Computed values

Crystal & Symmetry & Theory & Result \\
\hline
rhombohedral Sr$_4$Pt$_2$Ag & R$\bar{3}$m, no. 166 & r²SCAN & bare Drude plasma energy 3.03 eV; energy of the lowest plasmon mode 9.97 eV; −ε$_1$/ε$_2$ at 633 nm 0.06; α$_s$ (opaque sample) 47 %; light transmittance τ$_v$ of a 10 nm layer 38 %; bandwidth of hyperbolic dispersion 0.00 eV \\
orthorhombic Mn$_5$Ga$_3$Ge$_2$ & Cmcm, no. 63 & r²SCAN & density of states at the Fermi level 0.63 per eV per atom \\
CdGaSbS & R3m & HSE06 & theoretical bandgap 0.9 eV \\
Sc3RhAl3Sn2 & P-62m & r²SCAN & V$_{zz}$ at the Al nucleus -2.64 ×10²¹ V/m²; EFG asymmetry (Al) 0.21; magnitude of the Al quadrupole coupling constant 9.37 MHz; frequency of the uppermost Al NQR line 2.79 MHz; V$_{zz}$ at the Sn nucleus -9.96 ×10²¹ V/m²; EFG asymmetry (Sn) 0.00 \\
monoclinic La$_6$NiAg$_2$ & P2$_1$/c, no. 14 & r²SCAN & average Bader volume of La 31.7 Å³; average Bader volume of Ni 24.9 Å³; average Bader volume of Ag 35.8 Å³ \\
orthorhombic In$_5$GaSn & Imma, no. 74 & r²SCAN & average Bader volume of In 26.5 Å³; average Bader volume of Ga 20.3 Å³; average Bader volume of Sn 28.9 Å³ \\
monoclinic TlH$_2$PO$_3$Se & Cm, no. 8 & r2SCAN+SOC & r²SCAN bandgap including SOC 3.19 eV \\
Sr2MnCrCmO7 & I4mm & r2SCAN+U & net magnetisation 7.58 μB per formula unit; saturation magnetization 0.60 T; spin polarization ratio at the Fermi level -61 % \\
monoclinic Ag$_2$GeO$_2$F$_2$ & C2/m, no. 12 & r2SCAN shifted to the HSE06 gap & theoretical energy difference ΔE (absorption onset minus band gap) 0.64 eV; photon energy at which the direct absorption coefficient reaches 10 μm⁻¹ 4.19 eV; optical absorption coefficient for vertical transitions at a wavelength of 589 nm 0.00 per μm; ideal solar cell efficiency for a 0.5 μm thick absorber with direct absorption only 6.4 % \\
orthorhombic LaZn$_2$Sb$_2$ & Cmcm, no. 63 & r²SCAN & density of states at the Fermi level 0.36 per eV per atom \\
orthorhombic Ba$_3$Cu$_6$Ga$_5$ & Immm, no. 71 & r²SCAN & bandwidth of hyperbolic dispersion 0.00 eV; average imaginary part of the interband relative permittivity (800–2500 nm) 43 \\
tetragonal La$_2$Pt$_3$InAl$_4$ & P$\bar{4}$m2, no. 115 & r²SCAN & density of states at the Fermi level with spin-orbit coupling 0.59 per eV per atom \\
Ca2MgPtO6 & P21/c & r²SCAN & plasma frequency ω$_p$ 1.50 eV; √⟨v_F²⟩ 1.69 ×10⁵ m/s; ρλ 40.1 ×10⁻¹⁶ Ω m²; smallest intraband plasma frequency 1.44 eV; ω$_p$,max 1.58 eV; electrical resistivity times electron mean free path (ρ·λ) for transport along the best axis 36.9 ×10⁻¹⁶ Ω m² \\
tetragonal La$_4$Cu$_2$N & I4/mmm, no. 139 & r²SCAN & optical dielectric constant (real part, 633 nm) 0.83; imaginary part of the dielectric function at 633 nm 16 \\
orthorhombic SrAgAuAl$_2$ & Imm2, no. 44 & r²SCAN & mean atomic volume 22 Å^3/atom \\
orthorhombic Co$_2$Ir & Immm, no. 71 & r²SCAN & magnetic moment 1.6 μ_B/atom \\